Simulation summary

DFT (r2SCAN) run on Ga₂Ti₅N₃ (R-3m) finished: shear modulus = 122 GPa, Young's modulus = 301 GPa, Poisson ratio = 0.23, density = 5.72 g/cm³, hydrostatic bulk modulus = 184 GPa, universal anisotropy index = 0.09
r2SCAN+rVV10 run on C₂₆H₂₄CuF₂N₄O₈ (P-1) finished: magnetisation = 0.019 T
r2SCAN+U run on MgFe₂Cr₃O₈ (Cm) finished: energy above hull = 11 meV/atom, density = 4.71 g/cm³
DFT (r2SCAN) run on Hf2ZnSi (P21/m) (remark: metallic, and in good metals electrons carry most of the heat) finished: bulk over shear modulus = 1.59, longitudinal sound speed = 4.98 km/s, transverse sound speed = 2.91 km/s, mean sound speed = 3.23 km/s, Debye temperature = 369 K, minimum lattice thermal conductivity = 0.89 W/(m K)
r2SCAN+rVV10 run on ZrP₂S₇ (Fddd) finished: hole mass (along c) = 1.9 m_e, hole mass (along a) = 2.2 m_e, hole mass (along b) = 3.4 m_e
DFT (r2SCAN) run on Hf₃Ti₂Al₃ (P6₃/mcm) finished: shear modulus = 75.2 GPa, Young's modulus = 187 GPa, Poisson ratio = 0.24, density = 7.91 g/cm³, hydrostatic bulk modulus = 119 GPa, universal anisotropy index = 0.05
r2SCAN+rVV10 run on CsRb2ZnCl5 (I4/mcm) finished: hole mass (in the ab plane) = 32 m_e, hole mass (along c) = 1.2 m_e
DFT (r2SCAN) run on Ba₂PdAg (Fm-3m) finished: mean Bader basin volume (Ba) = 28.0 Å³, mean Bader basin volume (Pd) = 35.2 Å³, mean Bader basin volume (Ag) = 32.9 Å³
DFT (r2SCAN) run on YRh4O8 (R-3m) finished: magnetisation = 0.071 T, spin polarisation at Fermi level = -72 %
hybrid DFT (HSE06) run on MnGeO₃ (Pmma) finished: calculated band gap = 2.64 eV
DFT (r2SCAN) run on RbNbSi₃O₉ (P-6c2) finished: distance to the next valence band = 0.03 eV
DFT (r2SCAN) run on Sc₂Mg₂Ag (I4/mmm) finished: plasma frequency = 3.88 eV, rms Fermi velocity = 4.36 ×10⁵ m/s, resistivity times mean free path = 15.4 ×10⁻¹⁶ Ω m², lowest plasma frequency = 2.85 eV, highest plasma frequency = 4.30 eV, resistivity times mean free path along best axis = 13.1 ×10⁻¹⁶ Ω m²
r2SCAN+rVV10 run on C₁₇H₁₈N₂O (P-1) finished: formation energy = -0.08 eV per atom
DFT (r2SCAN) run on NbW₂Mo (Immm) finished: states at the Fermi level = 0.40 per eV per atom
r2SCAN+rVV10 shifted to the HSE06 gap run on BaLaCuSeS₂ (Cmcm) finished: refractive index at 589 nm (along a) = 2.64, refractive index at 589 nm (along b) = 2.52, refractive index at 589 nm (along c) = 2.63
r2SCAN+rVV10 run on Ba5In2As6 (Pbam) finished: mean electron effective mass = 0.36 electron masses
DFT (r2SCAN) run on Hf₂TiAg (P4/mmm) finished: calculated band gap = 0.00 eV
DFT (r2SCAN) run on Nb₃V₃Rh₂ (R32) finished: absorption of a small sphere in water (400 to 700 nm) = 11 μm²/μm³, absorption of a small sphere in water (700 to 1350 nm) = 2.6 μm²/μm³
r2SCAN+U run on Li2MnP4O12 (Pnma) finished: energy above hull = 10 meV/atom, density = 2.88 g/cm³
DFT (r2SCAN) run on NaEuPt2P2 (P63/mmc) finished: reflectance (450 nm) = 49 %, reflectance (550 nm) = 51 %, reflectance (633 nm) = 52 %, reflectance (650 nm) = 51 %
r2SCAN+SOC run on PbIn₂F₄ (I4/mmm) finished: r2SCAN gap with the coupling = 0.90 eV
r2SCAN+rVV10 run on Rb₃ScTh₂Te₆ (C2/m) finished: volume = 36.5 Å³ per atom
r2SCAN+rVV10 shifted to the HSE06 gap run on NbO(N₂H₆)F₅·H₂O (Pnma) finished: refractive index at 589 nm (along a) = 1.63, refractive index at 589 nm (along b) = 1.58, refractive index at 589 nm (along c) = 1.62
DFT (r2SCAN) run on K₂TlCd₂F₇ (I4/mmm) finished: electrons per atom (filled shells, K 3p) = 6.0, band centre from the valence band top (filled shells, K 3p) = -10.79 eV, electrons per atom (filled shells, Tl 6s) = 1.9, band centre from the valence band top (filled shells, Tl 6s) = -2.15 eV, electrons per atom (filled shells, Tl 6p) = 0.4, band centre from the valence band top (filled shells, Tl 6p) = -2.48 eV